{"compound": "diamond-cubic Ge", "system": "substitutional Cr impurity, at the measured lattice, charge 0, spin 1, about Td symmetry, nucleus: Ge with 4 Ge at 2.44 to 2.45 Å, 4.01 Å from the atom with the most spin, mean of 12 alike", "method": "PBEsol on HSE06 geometries", "remark": "may be spin-contaminated", "spin density integrated over the atom's Voronoi cell [electrons]": -0.009}